When an O atom (bonded to 1 In and 3 Zn; 3.78 Å from the defect) at interstitial H (charge +1; as a hydroxyl; nearest metals Zn at 2.3 Å, In at 2.7 Å, Zn at 2.7 Å, Zn at 2.8 Å and In at 2.8 Å) in amorphous indium zinc oxide with an atomic In:Zn ratio of 1:3 is calculated with HSE06 on r²SCAN geometries (remark: such values missed their lab check; a learned potential made the glass), the ¹⁷O QCC (C_Q) is -1.52 MHz.
When interstitial B at the full screw dislocation core in Si (Fd-3m) (Burgers vector 1/2⟨110⟩, line along ⟨110⟩, core structure: glide set, reconstructed with a double period, one defect per 15.4 Å of line) is calculated with HSE06 on r²SCAN geometries (remark: the same calculation in r2SCAN missed its lab check), the Eb to the dislocation (Eb > 0 attractive), EF − E_VBM = 0.22 eV is 1.65 eV and the Eb to the dislocation (Eb > 0 attractive), EF − E_VBM = 0.95 eV is 2.82 eV.
When w-Zn0.67Mg0.33O with 2.08% Ce and 2.08% compensating vacancies on the cation sublattice (cell and ions relaxed to zero stress, one Zn30Mg16CeO48 SQS cell, single ferroelectric domain) is calculated with HSE06 (remark: not checked against measurements), the elastic modulus C11 is 193 GPa, the elastic modulus C12 is 104 GPa, the elastic modulus C13 is 91 GPa, the elastic modulus C33 is 190 GPa and the elastic modulus C44 is 43 GPa.
We ran PBE0-D3(BJ)//ωB97X-D3(BJ) on the gas-phase dissociative electron attachment e⁻ + Mo(NtBu)Me → Mo(NtBu) + CH3⁻ (remark: not checked against measurements; a ground state's spin is unsure) and found that its thermochemical threshold Eth(0 K) is 3.16 eV.
We ran rev-vdW-DF2 on r²SCAN+rVV10 geometries on the reaction Si-N + HBr → Si-Br + H-N of one molecule with one Si-N bond in amorphous hydrogenated silicon nitride (SiN:H) with 20 atomic percent hydrogen (simulation cell Si44N62H26) (at one 1.79 Å bond picked for a low product and as typical, with the attacked Si bonded to 1 H and 3 N, and the leaving N to 1 H and 2 Si at angles of 109° and 136° to the bond) (remark: the same calculation in r2SCAN+rVV10 missed its lab check on reaction energies; the glass is a bond-switching model; the molecule falls apart with no barrier; includes a lasting rearrangement of the glass) and found that its reaction energy ΔE referenced to the isolated molecule and the bare glass, negative if favorable is -1.03 eV.
When the aqueous cleavage of the Si-O bond of SiF3-OSO2OH (a cluster model of SiO2 in sulfuric acid) by H3PO4 (3 extra explicit H2O, [etchant] = 1 M, associative alternative to the lowest pathway found) is calculated with PBE0-D3(BJ)/SMD//B3LYP-D4 (remark: this method missed its lab check), the activation free energy at 25 °C (largest rise from the reactants or any earlier minimum) is 28.3 kJ mol⁻¹.
When Cl at the asymmetric 82° grain boundary (-1 3 -2)/(-1 0 1) in C54 TiSi2 (lowest arrangement found, 4.97 solute atoms per nm², with a the shortest axis and c the longest) is calculated with r2SCAN (remark: the solute changed the boundary's structure; a lower structure may exist), the shortest Cl-Si contact is 2.20 angstrom, the mean Bader charge on solute Cl is -0.72 e and the ⟨V_Voronoi⟩ of solute Cl is 21.9 Å^3.
We ran HISS on the Si_C defect near the polar-face SiO2/4H-SiC interface (0.4 Å into 4H-SiC from interface 2 (C face, (000-1), 4H-SiC/SiO2), site bonded to 4 Si) (remark: one site in one model; includes a wider rearrangement of the stack; not converged with the cell's size; the same calculation in HSE06 missed its lab check) and found that its effective correlation energy U (negative for negative-U behavior), charge state -1 is -1.83 eV.
We ran r²SCAN with half a core hole on an O atom (neighbours Ga at 1.85 Å (which has 4 O), Ga at 1.89 Å (4 O), Ga at 2.05 Å (5 O); 3.57 Å from the defect) at an O vacancy (charge 0; the missing O was bonded to 2 Ga; nearest metals Ga at 1.3 Å, Ga at 1.6 Å, Ga at 3.0 Å, Ga at 3.5 Å and Ga at 3.7 Å) in Ga2O3 in the amorphous phase (remark: such values missed their lab check; a learned potential made the glass; includes a lasting rearrangement of the glass) and found that its O K-edge XANES onset shift (same atom, with defect minus without) is -0.44 eV and its O K-edge XAS spectral centroid relative to that of the same atom in the absence of the defect is 0.33 eV.
We ran HSE06 on r²SCAN+rVV10 geometries on antipolar o-Hf0.5Zr0.5O2 (Pbca) with 12.5% Bi cation substitution compensated by 3.12% vacancies on the O sublattice (σ = 0, single SQS configuration, Hf14Zr14Bi4O62) (remark: not checked against measurements) and found that its highest occupied state relative to that of the ferroelectric Pca2_1 phase (anion alignment) is 0.06 eV and its lowest unoccupied level relative to that of the polar Pca21 phase, aligned at the anions is 0.11 eV.
We ran r²SCAN+rVV10 on the reaction HfCp(NMe2)3 → C11H22HfN3* + H* (by C-H scission; HfCp(NMe2)3 = (cyclopentadienyl)tris(dimethylamido)hafnium) at a full inhibitor layer of hexafluoroacetylacetone (enol) (bound by Hhfac → C5HO2F6* + ½ H2; 2.0 per nm²), less one molecule per cell, on clean W(110) surface (1.48 nm² supercell) (remark: not checked against measurements) and found that its reaction energy to the adsorbed products, relative to the separated reactants is -3.11 eV.
When the reaction ZrCl4 → ZrCl3* + Cl* on amorphous HfO2 with 6.7 OH per nm² (1.19 nm² cell) is calculated with r²SCAN+rVV10 (remark: this method missed its lab check on barriers; includes a surface proton's move; one patch of a glass that a learned potential made), the Ea from the adsorbed state is 0.94 eV.
When an O atom (bonded to 2 In and 1 Zn; 3.43 Å from the defect) at interstitial H (charge -1; as a hydroxyl; nearest metals In at 2.6 Å, In at 2.7 Å, Ga at 2.8 Å, In at 2.8 Å and In at 3.0 Å) in melt-quenched amorphous InGaZnO4 (quench rate 270 K/ps) is calculated with LAK on r²SCAN geometries (remark: such values missed their lab check; a learned potential made the glass; metals trap two of the electrons, and in HSE06 such forms are almost never as stable as charge +1; includes a lasting rearrangement of the glass), the ¹⁷O QCC (C_Q) is 4.44 MHz.
When the reaction Ru(tmm)(CO)3 → Ru(tmm)(CO)2* + CO (Ru(tmm)(CO)3 = tricarbonyl(trimethylenemethane)ruthenium) at a full inhibitor layer of butanoic acid (bound by nPrCOOH + OH* → C4H7O2* + H2O; 0.7 per nm²) on methylated amorphous SiO2 (a model of SiOCH), with 2.8 Si-CH3 and 1.4 OH per nm² (1.45 nm² cell) is calculated with rev-vdW-DF2//r²SCAN+rVV10 (remark: not checked against measurements; one patch of a glass that a learned potential made; the slab may have a lower form), the reaction energy to the adsorbed products, relative to the separated reactants is 0.96 eV and the net reaction energy with reactants and products at infinite separation is 1.13 eV.
We ran RPBE//r²SCAN+rVV10 on the reaction C3H7Cl2Si* → C3H7* + Cl2Si* at a full inhibitor layer of trichloro(propyl)silane (bound by Si(nPr)Cl3 → SiC3H7Cl2* + Cl*; 2.0 per nm²) on clean Cu(111) surface (1.48 nm² supercell) (remark: r2SCAN+rVV10 missed its lab check on layers' densities and losses; an unconfirmed saddle) and found that its activation energy (E_act) is 1.69 eV.
When a freestanding [100]-oriented nanowire, 1.15 nm in diameter, of RhSi (P213) (wire stoichiometry Rh19Si19, 38 atoms in the 1D unit cell, temperature 300 K, axial current flow) is calculated with PBEsol + non-self-consistent spin-orbit coupling on rescaled r²SCAN geometries (remark: not checked against measurements), the ballistic conductance Gb is 3.71 G₀, the ballistic conductance per unit cross-sectional area is 0.277 ×10¹⁵ S/m², the area-normalized ballistic conductance relative to bulk is 2.90 and the electrical conductivity normalized to the bulk value for the same constant relaxation time is 1.82.